{"compound": "C on Si's site near the interface of SiO2 on the polar faces of 4H-SiC (model 3)", "system": "5.1 Å into the amorphous SiO2 from interface 1, the Si face, (0001), of 4H-SiC against SiO2, at a site bonded to 4 O", "method": "HSE06", "remark": "one site in one model; one charge is only metastable; this method missed its lab check", "E_t − E_v (0/-1), 4H-SiC [eV]": 3.44, "E_C − ε(0/-1) of 4H-SiC [eV]": -0.30, "defect level (0/-1) above E_V of a-SiO₂ [eV]": 6.11, "energy from the 0/-1 transition level up to the amorphous SiO₂ CBM [eV]": 1.37}